First-principles data

The Sb_Al defect in ordered In₀.₅Al₀.₅P (space group P4̄m2, no. 115) was studied in DD-RSH-CAM, where its d_min(Sb–P), q = +2 equals 2.50 Å, its off-center distance of the Sb dopant, charge state +2 equals 0.01 Å, its d_min(Sb–P), q = +1 equals 2.58 Å, its off-center distance of the Sb dopant, charge state +1 equals 0.05 Å, its d_min(Sb–P), q = 0 equals 2.60 Å and its off-center distance of the Sb dopant, charge state 0 equals 0.25 Å.